Computed values

Within GGA-PBEsol, Ba2AgO6I [Fm-3m] (at 12 GPa) (remark: doubtful) is found to have an average nearest-neighbor distance of 2.121 Å.
Within GGA-PBEsol, tetragonal ordered AlP0.25Sb0.25As0.5 [I-4] (+2.4% biaxial strain in the (001) plane, other dimensions held) is found to have an average nearest-neighbor distance of 2.486 Å, a shortest As–X distance (X in the first shell) of 2.491 Å and a longest As–neighbour distance in the first coordination sphere of 2.531 Å.
tetragonal iron monoxide (FeO) [P42/mmc] (on the lattice of CuO) was studied in GGA-PBE, where its average nearest-neighbor distance equals 1.966 Å and its average nearest-neighbor distance at the 4-coordinate Fe site equals 1.966 Å.
monoclinic PbGeO2 [Cm] (on the lattice of SnGeO2) was studied in rev-vdW-DF2, where its average nearest-neighbor distance equals 2.013 Å and its average nearest-neighbor distance at the 4-coordinate Pb site equals 2.377 Å.
fluorite hafnium dioxide was studied in GGA-PBE (remark: doubtful), where its average nearest-neighbor distance equals 2.201 Å, its unit-cell edge length a equals 5.083 Å and its average nearest-neighbor distance at the 8-coordinate Hf site equals 2.201 Å. Experimentally, it has a = 5.115 Å (fluorite).
Within DFT-LDA, a sheet of InNbS3 (-0.75% biaxial strain in its plane) is found to have an average nearest-neighbor distance of 2.380 Å, a z_max − z_min of the atomic positions of 6.278 Å, a shortest In–X distance (X in the first shell) of 2.480 Å and a longest In–neighbour distance in the first coordination sphere of 2.724 Å.
Al6MoO12 [R-3] (+2.25% shear strain between [11-20] and [1-100]) was studied in r²SCAN, where its average nearest-neighbor distance equals 1.863 Å, its shortest O–X distance (X in the first shell) equals 1.826 Å and its longest O–neighbour distance in the first coordination sphere equals 2.033 Å.
SnGe4 [I-4m2] (+1.5% shear strain between [100] and [001]) was studied in GGA-PBE, where its average nearest-neighbor distance equals 2.557 Å, its shortest Ge–X distance (X in the first shell) equals 2.518 Å and its longest Ge–neighbour distance in the first coordination sphere equals 2.660 Å.
Within GGA-PBEsol, monoclinic MnFeAlAs [P21] (+2% uniaxial strain along [100], other dimensions held) is found to have an average nearest-neighbor distance of 2.359 Å, a shortest Mn–X distance (X in the first shell) of 2.366 Å and a longest Mn–neighbour distance in the first coordination sphere of 3.020 Å.
Na4SnS4 [P-421c] (+2% uniaxial strain along [110], other dimensions held) was studied in GGA-PBE, where its average nearest-neighbor distance equals 2.607 Å, its shortest S–X distance (X in the first shell) equals 2.431 Å and its longest S–neighbour distance in the first coordination sphere equals 2.431 Å.
tetragonal ordered Sn0.5Si0.5O2 [I41md] (on the lattice of SiGeO4) was studied in GGA-PBEsol, where its average nearest-neighbor distance equals 1.736 Å and its average nearest-neighbor distance at the 6-coordinate Sn site equals 1.938 Å.
Within GGA-PBE, hexagonal titanium(III) phosphide (TiP) [P63/mmc] (on the lattice of TiAs) is found to have an average nearest-neighbor distance of 2.564 Å and an average nearest-neighbor distance at the 6-coordinate P site of 2.596 Å.
Within GGA-PBEsol, monoclinic Ti2WNiSi4 [Pm] (-3% biaxial strain in the (100) plane, other dimensions held) is found to have an average nearest-neighbor distance of 2.363 Å, a shortest Ni–X distance (X in the first shell) of 2.268 Å and a longest Ni–neighbour distance in the first coordination sphere of 2.860 Å.
Within GGA-PBEsol, antifluorite dipotassium selenide (+3% biaxial strain in the (001) plane, other dimensions held) is found to have an average nearest-neighbor distance of 3.365 Å, a shortest Se–X distance (X in the first shell) of 3.365 Å and a longest Se–neighbour distance in the first coordination sphere of 3.365 Å.
A sheet of FeBr2 (on the lattice of CuBr2) was studied in GGA-PBE, where its average nearest-neighbor distance equals 2.518 Å, its z_max − z_min of the atomic positions equals 2.897 Å and its average nearest-neighbor distance at the 4-coordinate Fe site equals 2.518 Å.
Within GGA-PBEsol, rhombohedral MgFeO2 [R-3m] (+1.6% biaxial strain in the (0001) plane, other dimensions held) is found to have an average nearest-neighbor distance of 2.121 Å, a shortest Mg–X distance (X in the first shell) of 2.104 Å and a longest Mg–neighbour distance in the first coordination sphere of 2.104 Å.
Within GGA-PBEsol, rhombohedral Hf2VWMn4 [R-3m] (on the lattice of Ti2VWMn4) is found to have an average nearest-neighbor distance of 2.499 Å and an average nearest-neighbor distance at the 14-coordinate Hf site of 2.693 Å.
Within GGA-PBEsol, trigonal ordered In0.5Al0.5N [P3m1] (on the lattice of GaAlN2) is found to have an average nearest-neighbor distance of 1.866 Å and an average nearest-neighbor distance at the 4-coordinate In site of 2.005 Å.
Pb4S3Se [R-3m] (-2.4% uniaxial strain along [0001], other dimensions held) was studied in GGA-PBE, where its average nearest-neighbor distance equals 2.996 Å, its shortest S–X distance (X in the first shell) equals 2.985 Å and its longest S–neighbour distance in the first coordination sphere equals 2.988 Å.
TaCo2 [Fd-3m] (on the lattice of TaV2) was studied in GGA-PBE, where its average nearest-neighbor distance equals 2.665 Å and its average nearest-neighbor distance at the 6-coordinate Co site equals 2.520 Å.
A sheet of SnO (+1.5% uniaxial strain along a shortest lattice vector) was studied in r²SCAN, where its average nearest-neighbor distance equals 2.217 Å, its z_max − z_min of the atomic positions equals 2.353 Å, its shortest O–X distance (X in the first shell) equals 2.217 Å, its longest O–neighbour distance in the first coordination sphere equals 2.234 Å and its lateral strain ε_lat (in-plane) equals -1.480 %.
hexagonal In2PBr [P-6m2] (on the lattice of In2PCl) was studied in rev-vdW-DF2, where its average nearest-neighbor distance equals 2.726 Å and its average nearest-neighbor distance at the 3-coordinate Br site equals 2.963 Å.
Within r2SCAN+rVV10, a sheet of TlI (+6% biaxial strain in its plane) is found to have an average nearest-neighbor distance of 3.216 Å, a z_max − z_min of the atomic positions of 3.310 Å, a shortest Tl–X distance (X in the first shell) of 3.216 Å and a longest Tl–neighbour distance in the first coordination sphere of 3.681 Å.
Within GGA-PBEsol, trigonal LiScS2 [P3m1] (on the lattice of LiAlS2) is found to have an average nearest-neighbor distance of 2.306 Å and an average nearest-neighbor distance at the 4-coordinate Sc site of 2.388 Å.